Compound	Space group	System	Theory	Remark	Result
bare NiAl(110)	-	Ti atom (bonded to 4 N, and to 2 Ni of the surface) of intact adsorbed Ti(NMe2)4, coverage 1.08 per nm²	PBEsol ΔSCF on r²SCAN+rVV10 geometries	not checked against measurements; less sure for a transition metal in a compound	core-level Ti 2p3/2 binding-energy shift (relative to Ti bonded to 4 N in gaseous Ti(NMe2)4, after adding the adsorbate-free surface's work function) -0.29 eV
HfN	Fm-3m, #225	W impurity, rich limits set by the pure elements or spontaneous vacancies, ignoring other compounds	PBEsol on r²SCAN geometries	the same calculation in r2SCAN missed its lab check	Hf-rich equilibrium activation enthalpy of diffusion via V_Hf, with its most stable site as the zero of energy 6.19 eV; equilibrium activation energy for diffusion by the Hf vacancy mechanism, relative to its most stable site (N-rich limit) 4.30 eV
anatase-type TiO2 with a clean exposed (101) plane	-	ordered monolayer of the carboxylic acid C19H38O2 (R-COOH → RCOO* + H*, R = octadecyl, H* on a surface anion), 3.45 molecules per nm², 2 per cell	r²SCAN+rVV10 on rev-vdW-DF2 geometries	this kind of calculation missed its lab check; such changes were mostly too negative	surface-dipole contribution to the work function change on coating (vacuum-level step, no band bending) -1.12 eV
CH3C(CH)OH(ads) on NiSi2(111) with Si termination	-	-	optB88-vdW//rev-vdW-DF2	the same calculation in rev-vdW-DF2 missed its lab check	formation energy w.r.t. CH4(g) + H2O(g) + H2(g) 2.62 eV
reaction CH2C(C)CH2* → CH2C(C)CH* + H* on Al-terminated RuAl(100) precovered with 1.9 tmm per nm²	-	1.07 nm² cell, tmm: trimethylenemethane	harmonic transition-state theory on rev-vdW-DF2	this method missed its lab check on clean surfaces' barriers	log10(k1/s⁻¹), forward step, T = 200 °C -4.4; log10(k1/s⁻¹), forward step, T = 300 °C -1.3; log10(k1/s⁻¹), forward step, T = 400 °C 0.9; log10(k_rev/s⁻¹) at 300 °C, per site at unit coverages 9.4
reaction Co(EtCp)2* → Co(cyclo[C(CHCH3)CHCHCHCH])(EtCp)* + H* on Si-terminated CoSi2(111)	-	-	rev-vdW-DF2	this method puts whole depositions too far uphill	reaction energy relative to isolated adsorbed species, without coadsorbate interactions 0.01 eV
a parallel bilayer of MoS2 in AbA BcB stacking	-	at -1% biaxial strain, sites lettered from the bottom, anions in capitals	DFT (LDA)	not checked against measurements	calculated Eg 1.23 eV
cubic diamond (C)	-	lithium interstitial	DD-RSH-CAM	the carriers may be the host's own; a lower state may be missing; this method missed its lab check on levels	photoluminescence linewidth at 300 K for recombination of a valence-band hole with the defect in charge state 0 0.82 eV
amorphous In-Ga-Zn oxide (In:Ga:Zn = 4:2:3)	-	O atom (neighbours Zn at 1.90 Å (which has 4 O), Zn at 1.92 Å (4 O), Zn at 2.00 Å (4 O), Zn at 2.01 Å (5 O)), defect-free, quenched sample 1, 1 eV broadening, energy scale calibrated to ZnO's measured peak	LAK with a full core hole on r²SCAN geometries	not checked against measurements; a learned potential made the glass	O K-edge absorption intensity at the top of peak 1 of 3 (as a cross section) 1.10 Mb; oxygen K-edge photoabsorption cross section at peak 2 of 3 1.03 Mb; maximum cross-section of the 3rd of 3 peaks in the O K-edge absorption spectrum 0.50 Mb
amorphous In-Zn oxide (In:Zn = 1:3)	-	In atom (neighbours O at 2.05, 2.06 and 2.11 Å; nearest metal Zn at 3.16 Å; 1.77 Å from the defect) with the most spin in its sphere at an O vacancy (charge +1; the missing O was bonded to 2 In and 2 Zn; nearest metals In at 1.8 Å, In at 2.3 Å, Zn at 2.5 Å, Zn at 2.9 Å and Zn at 2.9 Å)	DFT-r2SCAN	a learned potential made the glass; it may ionize in a larger cell; this form is never the stable one in HSE06	s-orbital spin population in the atom's PAW sphere 0.081 electrons; p spin population ρp inside the atom's PAW sphere 0.062 electrons; local d spin magnetization in the PAW sphere 0.012 electrons
bare NiSi(010), in the setting Pnma, whose b is the shortest axis	-	-	r²SCAN+rVV10	the thin slab distorts; the surface is metastable, as it has a lower form	work function Φ 4.83 eV
ZnS	F-43m, #216	Shockley partial with its Burgers vector at 90° to the dislocation line, Burgers vector 1/6⟨112⟩, line along ⟨110⟩, glide plane (111), lowest core structure found, dipole array with cores 18 Å apart	HSE06 on r²SCAN geometries	not checked against measurements; a split core, whose energy depends on the cell	average line energy of the S- and Zn-terminated dislocation cores, sum of core, elastic strain and fault terms 0.587 eV/Å